Simulation summary

crystal	system	functional	remark	isotropic hf interaction constant a of ⁶⁹Ga [MHz]	⁶⁹Ga anisotropic hyperfine parameter b (A∥ = a + 2b) [MHz]
α-gallium mononitride	In–Li defect pair (In_Ga–Li_Ga), charge -1, spin 1/2, about Cs symmetry, nucleus: Ga with 4 N at 1.93 to 1.97 Å, 1.94 Å from the atom with the most spin	HSE06 hybrid DFT	the isotropic part lacks core polarization	-91.6	-0.39